We ran MACE-MPA-0 (machine-learned potential) on TiAuZn2 [P4/mmm] and found that its formation energy is -0.2 eV per atom.